Formula & System & Theory & Remark & Result \\
\hline
SiH₃N(CH₃)₂* → N(CH₃)₂* + SiH₃* on Si-precovered (14.4 nm⁻²) Ru/Si-terminated CsCl-type RuSi(110) & 0.97 nm² cell & r2SCAN+rVV10//rev-vdW-DF2 & the same calculation in rev-vdW-DF2 missed its lab check on clean surfaces' barriers; the surface itself rearranges & reverse activation barrier from the separately adsorbed products 0.76 eV \\
dissociation of adsorbed SiHCl₃ into adsorbed SiHCl₂ and Cl on PF₃-precovered Co/Si-terminated CoSi(100) (4.3 PF₃/nm²) & 1.17 nm² cell & r2SCAN+rVV10//rev-vdW-DF2 & the same calculation in rev-vdW-DF2 missed its lab check on clean surfaces' barriers; the saddle has no imaginary mode on a rigid slab; an earlier saddle may be higher; the slab's lower magnetic state isn't used & reverse activation barrier from the separately adsorbed products 1.84 eV; energy of the transition state relative to the gas-phase reactant 0.48 eV \\
surface reaction CH₃CH₂I* → CH₃CHI* + H* on the (111) face of rhodium at an initial methylcyclopentadienyl (MeCp) coverage of 1.9 nm⁻² & 1.57 nm² cell & optB88-vdW//rev-vdW-DF2 & the same calculation in rev-vdW-DF2 missed its lab check on clean surfaces' barriers; an adsorbed state may be short-lived; only an estimate, as no saddle converged; further bonds break past the saddle; the top lies below the separated reactants or products & reverse activation barrier from the separately adsorbed products -0.21 eV \\
N₂O* → NO* + N* on Mo(110) already carrying 1.7 × 10¹⁴ C₆H₆/cm² & 1.75 nm² cell & RPBE//rev-vdW-DF2 & the barrier may be too high, as the path starts above the reactants' lowest state; the layer rearranges into a higher form than its reference, and a lower one may exist; a lower path, on which other bonds change too, may exist & reverse activation barrier from the separately adsorbed products 2.68 eV; energy of the transition state relative to the gas-phase reactant -1.15 eV \\
elementary step SiH₂I₂* → SiHI₂* + H* on Mo₃Si(110) (Si termination) with CO pre-adsorbed at 3.0 per nm² & 1.35 nm² cell & optB88-vdW//rev-vdW-DF2 & the same calculation in rev-vdW-DF2 missed its lab check on clean surfaces' barriers & reverse activation barrier from the separately adsorbed products 0.46 eV; energy of the transition state relative to the gas-phase reactant -1.58 eV; energy of the transition state less that on the clean surface, both relative to the gas 0.07 eV \\
dissociation of adsorbed SiHCl₃ into adsorbed SiHCl₂ and Cl on the Br-covered, Si-terminated TaSi₂(10-12) surface (7.9 Br nm⁻²) & 1.53 nm² cell & RPBE//rev-vdW-DF2 & the surface itself rearranges; the layer rearranges into a lower form than its reference; the layer rearranges into a higher form than its reference, and a lower one may exist; the layer has a lower arrangement that the search missed; may include a further rebuilding of the surface; only an estimate, as no saddle converged & reverse activation barrier from the separately adsorbed products 1.06 eV \\
the reaction TaBr* → Ta* + Br* on Al-terminated Al3Ta(110) precovered with 6.5 Al per nm² & 1.4 nm² cell & RPBE//rev-vdW-DF2 & an adsorbed state may be short-lived; the barrier may be too high, as the path starts above the reactants' lowest state; the surface itself rearranges & reverse activation barrier from the separately adsorbed products 0.17 eV \\
reaction Si3H8* + Cl* → SiH3SiH2SiH2* + HCl* on Ni-terminated δ-Ni2Si(100) (axes b < a < c) precovered with 5.7 Cl per nm² & 1.05 nm² cell & rev-vdW-DF2 & this method missed its lab check on clean surfaces' barriers; an adsorbed state may be short-lived; an adsorbate has partly split; the barrier may be too high, as the path starts above the reactants' lowest state; the layer rearranges into a higher form than its reference, and a lower one may exist; close to its periodic image, so may depend on the cell's size & reverse activation barrier from the separately adsorbed products 1.65 eV \\
dissociation of adsorbed Al(CH₃)₂Cl into adsorbed Al(CH₃)₂ and Cl on CH₃-precovered Al/Ni-terminated NiAl(110) (7.5 CH₃/nm²) & 0.94 nm² cell & rev-vdW-DF2 & this method missed its lab check on clean surfaces' barriers; the layer rearranges into a higher form than its reference, and a lower one may exist; an adsorbed state may be short-lived; the layer has a lower arrangement that the search missed; the barrier may be far too high, as the path may not begin at the reactant's lowest pose & reverse activation barrier from the separately adsorbed products 0.79 eV \\
SiH₃Cl* → SiH₂Cl* + H* on Si-terminated C54-TiSi₂(111) with preadsorbed CH₃CH(CH₃)O at 4.4 nm⁻² & 1.36 nm² cell & rev-vdW-DF2 & this method missed its lab check on clean surfaces' barriers; the surface itself rearranges; the layer rearranges into a higher form than its reference, and a lower one may exist; the layer has a lower arrangement that the search missed; counts from the reactant's rearranged layer; the top may be too high, as its layer is in a higher form than the reactant's; the search may have missed a lower arrangement of the layer & reverse activation barrier from the separately adsorbed products 0.31 eV \\
the reaction HCOOH* → CHOH* + O* on Ru(0001) precovered with 1.3 dmbd per nm² & 1.59 nm² cell, dmbd: 2,3-dimethylbutadiene & r2SCAN+rVV10//rev-vdW-DF2 & the same calculation in rev-vdW-DF2 missed its lab check on clean surfaces' barriers; an adsorbed state may be short-lived & reverse activation barrier from the separately adsorbed products 1.39 eV \\
the reaction Si2H6* → SiH3SiH2* + H* on Si-terminated CoSi2(111) precovered with 2.7 (Cp) per nm² & 1.49 nm² cell & r2SCAN+rVV10//rev-vdW-DF2 & the same calculation in rev-vdW-DF2 missed its lab check on clean surfaces' barriers; the layer rearranges into a higher form than its reference, and a lower one may exist; the barrier may be far too high, as the path may not begin at the reactant's lowest pose; the search may have missed a lower arrangement of the layer; DFT didn't follow the whole path & reverse activation barrier from the separately adsorbed products 1.64 eV \\
elementary step N₂O(ad) → NO(ad) + N(ad) on acac-modified Ir(111) (ligand density 3.1 nm⁻²) & 1.61 nm² cell, acac: acetylacetonate & r2SCAN+rVV10//rev-vdW-DF2 & the same calculation in rev-vdW-DF2 missed its lab check on clean surfaces' barriers; the layer rearranges into a lower form than its reference; the layer has a lower arrangement that the search missed; the barrier may be far too high, as the path may not begin at the reactant's lowest pose; the search may have missed a lower arrangement of the layer & reverse activation barrier from the separately adsorbed products 1.74 eV \\
reaction CH₄* → CH₃* + H* on Al/Sc-terminated Al₃Sc(111) precovered with 8.6 CH₃ per nm² & 1.16 nm² cell & RPBE//rev-vdW-DF2 & - & reverse activation barrier from the separately adsorbed products 1.07 eV; energy of the transition state relative to the gas-phase reactant 2.56 eV; energy of the transition state less that on the clean surface, both relative to the gas 0.90 eV \\
the reaction RhCl(CO)* → RhCl* + CO* on Al/Rh-terminated RhAl(110) precovered with 4.0 Cl per nm² & 1.01 nm² cell & optB88-vdW//rev-vdW-DF2 & the same calculation in rev-vdW-DF2 missed its lab check on clean surfaces' barriers; the barrier may be too high, as the path starts above the reactants' lowest state & reverse activation barrier from the separately adsorbed products 0.45 eV; energy of the transition state less that on the clean surface, both relative to the gas 0.34 eV \\
the reaction SiH3CH3* → CH3* + SiH3* on Si-terminated MnP-type RhSi(011) (axes b < a < c) precovered with 4.4 PF3 per nm² & 1.58 nm² cell & RPBE//rev-vdW-DF2 & only an estimate, as no saddle converged & reverse activation barrier from the separately adsorbed products 2.35 eV; energy of the transition state relative to the gas-phase reactant 3.22 eV \\